r2SCAN-D4//ωB97X-D3(BJ) run on RuI(CO)₄ + I⁺ + 2e⁻ channel in the electron ionization of gas-phase RuI₂(CO)₄ (remark: not checked against measurements; includes a large, rough spin-orbit shift) finished: thermochemical threshold energy at 0 K = 12.44 eV
PBE0-D3(BJ)//ωB97X-D3(BJ) run on gas-phase dissociative ionization e⁻ + AsH(NHMe)2 → AsH(NHMe) + NHMe⁺ (rearranged) + 2 e⁻ (remark: not checked against measurements) finished: thermochemical threshold energy at 0 K = 8.57 eV
CCSD(T)//ωB97X-D3(BJ) run on the gas-phase ion-pair formation e⁻ + RuCl3(NH2) → RuCl3⁻ + NH2⁺ + e⁻ (remark: not checked against measurements; a large triples correction) finished: thermochemical threshold energy at 0 K = 9.85 eV
CCSD(T)//ωB97X-D3(BJ) run on gas-phase dissociative electron attachment e⁻ + Me2C=CH2 → CH3CCH2 + CH3⁻, parent molecule: isobutene (remark: not checked against measurements) finished: thermochemical threshold energy at 0 K = 4.15 eV